Calculated properties

r2SCAN run on BaPt2 (space group Fd-3m) finished: nearest-neighbour Pt–Pt distance = 2.82 Å, closest Ba–Pt contact distance = 3.31 Å
r2SCAN run on NpO6PaTl (space group Imma) finished: closest Np–O contact distance = 2.05 Å, closest Pa–O contact distance = 2.17 Å, closest Tl–O contact distance = 2.59 Å
r2SCAN run on GeLaLi (space group P-62m) finished: closest Li–Ge contact distance = 2.82 Å, closest La–Ge contact distance = 3.11 Å
r2SCAN run on PdRhTe (space group P21/m) finished: closest Rh–Te contact distance = 2.59 Å, closest Pd–Te contact distance = 2.66 Å
r2SCAN run on HfP4Sr2U (space group P2/m) finished: closest Hf–P contact distance = 2.68 Å, closest U–P contact distance = 2.78 Å, closest Sr–P contact distance = 3.02 Å
r2SCAN run on Ba2F8K3 (space group Cmmm) finished: closest Ba–F contact distance = 2.57 Å, closest K–F contact distance = 2.57 Å
r2SCAN run on AuCu4Pt (space group Pmmm) finished: nearest-neighbour Cu–Cu distance = 2.58 Å, closest Pt–Cu contact distance = 2.60 Å, closest Cu–Au contact distance = 2.68 Å
r2SCAN run on Ni2Rh3Ru (space group Fddd) finished: closest Ni–Rh contact distance = 2.59 Å, closest Ru–Rh contact distance = 2.62 Å
r2SCAN+rVV10 run on Br4Fr2I2Nb (space group I4/mmm) finished: closest Nb–Br contact distance = 2.58 Å, closest Nb–I contact distance = 2.83 Å, closest Fr–Br contact distance = 3.93 Å
r2SCAN run on Au2Ga4Mg3 (space group C2/m) finished: nearest-neighbour Ga–Ga distance = 2.53 Å, closest Au–Ga contact distance = 2.57 Å, closest Mg–Au contact distance = 2.81 Å
r2SCAN run on NiPdRhTi (space group Pmmm) finished: closest Ni–Pd contact distance = 2.62 Å, closest Ti–Rh contact distance = 2.62 Å
r2SCAN run on Cu2MgInS4 (space group I-42m) finished: closest Cu–S contact distance = 2.30 Å, closest Mg–S contact distance = 2.44 Å, closest In–S contact distance = 2.47 Å
r2SCAN run on CrScSi (space group Pnma) finished: closest Cr–Si contact distance = 2.55 Å, closest Sc–Si contact distance = 2.80 Å
r2SCAN run on elpasolite AlCs2F6K finished: closest Al–F contact distance = 1.83 Å, closest K–F contact distance = 2.61 Å, closest Cs–F contact distance = 3.16 Å
r2SCAN+rVV10 run on C18H28N2O2 (space group P-1) finished: closest H–O contact distance = 1.00 Å, closest C–H contact distance = 1.09 Å, closest C–O contact distance = 1.36 Å, nearest-neighbour C–C distance = 1.39 Å, closest C–N contact distance = 1.47 Å
r2SCAN+rVV10 run on As2FeO (space group Pmc21) finished: closest As–O contact distance = 1.87 Å, closest Fe–O contact distance = 1.93 Å, nearest-neighbour As–As distance = 2.43 Å
r2SCAN+rVV10 run on Hg3O2Tl4 (space group C2/m) finished: closest Tl–O contact distance = 2.25 Å, closest Hg–Tl contact distance = 3.22 Å
r2SCAN run on Ag5AsSe6 (space group C2/m) finished: closest Ag–Se contact distance = 2.61 Å, closest As–Se contact distance = 2.66 Å
r2SCAN run on C3Sc2Sn3Ti4 (space group C2/c) finished: closest Ti–C contact distance = 2.12 Å, closest Sc–C contact distance = 2.27 Å, closest Sc–Sn contact distance = 3.01 Å
r2SCAN+rVV10 run on C18H15BrF3NO (space group P1) finished: closest H–N contact distance = 1.02 Å, closest C–H contact distance = 1.08 Å, closest C–O contact distance = 1.23 Å, nearest-neighbour C–C distance = 1.33 Å, closest C–F contact distance = 1.34 Å, closest C–Br contact distance = 1.90 Å
r2SCAN run on Ni3Pt12Rh (space group P4/mmm) finished: closest Ni–Pt contact distance = 2.72 Å, nearest-neighbour Pt–Pt distance = 2.72 Å, closest Rh–Pt contact distance = 2.73 Å
r2SCAN run on Au9Pt4Sc11 (space group Cmmm) finished: closest Sc–Pt contact distance = 2.67 Å, closest Pt–Au contact distance = 2.84 Å, closest Sc–Au contact distance = 2.87 Å
r2SCAN run on Bi3FO4 (space group C2/c) finished: closest Bi–O contact distance = 2.09 Å, closest Bi–F contact distance = 2.52 Å
r2SCAN run on Hf2Mn (space group Cmcm) finished: closest Hf–Mn contact distance = 2.86 Å, nearest-neighbour Hf–Hf distance = 3.02 Å